Computed values

crystal & space group & case & method & remark & defect level E(-1/-2) − E$_{v}$ in the most stable orientation, uniaxially stressed along [100] to +1% strain [eV] \\
\hline
rhombohedral LaAlO$_{3}$ & R$\bar{3}$c & lanthanum vacancy (V$_\text{La}$), charge-state-specific ground-state geometry & HSE06 & rough, as the host's stress is far from linear; the supercell may bias an open shell's anisotropy; it may have changed its form; not checked against measurements & 0.592 \\